Computed values

Task: estimate the PBE result for HfZrSi2 (P21/c) (remark: doubtful: it includes the strain energy of another functional's geometry).
Answer: formation energy -0.89 eV per atom

Task: estimate the PBEsol result for the (100) face of BaS$_{3}$Se (P2$_{1}$/m) (slab thickness = 16.3 Å).
Answer: surface energy 0.32 J/m²

Task: estimate the PBEsol result for In5GaAs2P4 (P1).
Answer: volume 25.3 Å³ per atom

Q: What does PBE give for BNbO4 (I41/amd)?
A: The mean electronic relative permittivity is 5.962, the long-wavelength refractive index (mean over directions) is 2.442 and the birefringence (extraordinary less ordinary index) is -0.023.

Q: What does PET-OMAD-S (machine-learned potential) give for Sn$_{\mathrm{Ge}}$ (next to 4 Ge) in Ge$_{2}$Si (I-4m2) (1 of 20 replaced)?
A: The substitution energy is 0.29 eV.

Task: estimate the PBE result for GeO$_{3}$Ti (P4mm).
Answer: highest zone-centre vibration of the computed cell 868.9 cm⁻¹

Task: estimate the PBE+D3(BJ) result for an isolated sheet of NiPtSe$_{2}$ (R3m) (4 ML).
Answer: mean distance to the nearest neighbour 2.372 Å, height between the outermost atoms 22.16 Å and mean spacing of the layers 6.163 Å

Q: What does revTPSS give for AlGaN$_{6}$Sc$_{4}$ (Cmmm)?
A: The hole mass (harmonic mean over directions) is 0.341 m_e and the energy of mixing from Sc2GaN3 and Sc2AlN3 in the I4/mmm structure is 1.385 meV/atom.

Q: What does PET-OMat-S (machine-learned potential) give for AsBi$_{3}$Sb$_{4}$Se$_{6}$Te$_{6}$ (Pm) (remark: doubtful: it includes the strain energy of another functional's geometry)?
A: The formation energy is -0.20 eV per atom.

Task: estimate the r2SCAN result for a (11-20) thin film of lithium gallium telluride (thickness ≈ 11 Å, indices referred to the ordered cell, S substituted for the outermost Te).
Answer: computed smallest direct gap 1.147 eV

Q: What does SevenNet-0+D3(BJ) (machine-learned potential) give for a neutral S-on-Sn antisite (next to 6 Se) in Sn2SSe3 (P3m1) (24-atom cell, from the pure elements)?
A: The formation energy is 2.11 eV.

Q: What does HSE06@PBE give for the (010) face of Al$_{3}$AsP$_{2}$ (Imm2) (slab thickness = 17.8 Å)?
A: The ionization potential is 5.92 eV.

Q: What does GFN1-xTB (tight binding) give for Ta$_{\mathrm{Nb}}$ in MoNbS$_{4}$ (Cm) (x_Ta = 25%)?
A: The density of states within about 0.4 eV of the Fermi level is 0.541 states/eV per atom.

Task: estimate the HSE06@PBE result for the (001) face of magnesium fluoride (Pa-3) (slab thickness = 7.4 Å).
Answer: ionization potential 9.97 eV

Task: estimate the PBEsol result for the (110) face of FeW$_{3}$ (Fm-3m) (slab thickness = 6.5 Å).
Answer: surface energy 3.23 J/m²

As measured, MgSiO3 (enstatite, Pbca) has a band gap of 8.8 eV (300 K, normal-incidence specular reflectance).
Q: What does HSE06@PBE give for akimotoite (magnesium metasilicate)?
A: The computed band gap is 7.69 eV.